First-principles data

zinc-blende ZnS in F-43m, -0.8% [110] uniaxial strain; GW (G0W0@PBE); theoretical min. direct gap 3.095 eV [observed: unstrained ZnS (sphalerite, F-43m): band gap = 3.54 eV (298 K)]
RbYS2 in R-3m, +2% biaxial strain in the (11-20) plane; DFT-PBEsol; strain-induced change in total energy 5.844 meV atom⁻¹; average in-plane stress (σ_xx + σ_yy)/2 (tensile > 0) 1.845 GPa
Co2MnNi in P4/mmm; optB88-vdW; heat of formation 0.0 eV/atom
Al2H8KTl in Cmmm; vdW-DF-cx; heat of formation -0.1 eV/atom
ordered In0.5Ga0.5O, 2D sheet; PBE0@PBE; theoretical min. direct gap 3.410 eV
vacancy-ordered double perovskite cesium tin(IV) chloride in Fm-3m; DFT-PBE; Poisson's ratio (Voigt–Reuss–Hill average) 0.279; longitudinal sound velocity v_l (polycrystalline) 2.139 km s⁻¹; polycrystalline shear wave velocity 1.185 km s⁻¹; Debye temperature from elastic wave velocities 120.9 K
alpha-tellurium dioxide, (001) plane strained biaxially by +0.8%; DFT-PBE; cell parameter a 5.016 angstrom; c 7.611 angstrom; density 5.537 g/cm³; average nearest-neighbor distance 1.911 angstrom; minimum distance from O to its nearest neighbors 1.911 angstrom; longest O–X distance (X = first-shell neighbor) 1.911 angstrom [observed: unstrained TeO2 (paratellurite, P41212): density = 5.9 g/cm³ (single crystal, 293 K); unstrained TeO2 (tetragonal, P41212): a = 4.812, c = 7.615 Å (powder, XRD Rietveld refinement)]
As4GeRb2Zn3 in C222, (001) plane strained biaxially by +1%; PET-MAD-S 1.6 (machine-learned potential); strain-induced change in total energy 0.820 meV atom⁻¹; average in-plane stress (σ_xx + σ_yy)/2 (tensile > 0) 0.516 GPa
Se4SnV in P3m1, (0001) plane strained biaxially by -3%; DFT (LDA); density of electronic states g(E) within roughly 0.2 eV on either side of the Fermi level 0.410 states/eV per atom; spin polarization around the Fermi energy 33.22 %; largest local magnetic moment (spin contribution) 0.968 Bohr magnetons
AsSn4 in I4/mmm, constrained to the Bi4As lattice; WC; density of electronic states g(E) within roughly 0.2 eV on either side of the Fermi level 0.596 states/eV per atom
TiWNi4 in F-43m; PET-OMat-S (machine-learned potential); bulk elastic modulus 207 GPa
Fe2CoPd2Ni in Amm2, +1.5% uniaxial strain along [010]; EAM (force field); volume per atom 13 Å³/atom